DFT results

PBEsol on HSE06 geometries predicts that a Li–Li defect pair (LiGa–LiGa) in beta-Ga2O3 (space group C2/m) (q = -1, S = 1/2, 4-fold and 4-fold coordinated Ga sites with mean O–Ga distances of 1.84 and 1.84 Å, approximate C2 symmetry) has a net spin on all the Ga atoms of -0.01 electrons, a net spin on all the Li atoms of 0.00 electrons and a net spin on all the O atoms of 1.01 electrons.
HSE predicts that a Zn–Mg defect pair (ZnGa–MgGa) in hexagonal GaN (charge state 0, S = 1, approximately Cs symmetry) (remark: probably depends on the cell's size) has a net spin on all the Ga atoms of -0.09 electrons, a net spin on all the Mg atoms of 0.01 electrons, a net spin on all the N atoms of 2.03 electrons and a net spin on all the Zn atoms of 0.05 electrons.